{"compound": "gaseous SnMeF3", "system": "name: trifluoro(methyl)tin", "method": "binary-encounter-Bethe (BEB) theory on G0W0 levels//ωB97X-D3(BJ)", "remark": "not checked against measurements", "total electron-impact ionization cross section at 200 eV [Å²]": 8.14, "total electron-impact ionization cross section at 500 eV [Å²]": 5.17, "total electron-impact ionization cross section at 1000 eV [Å²]": 3.23}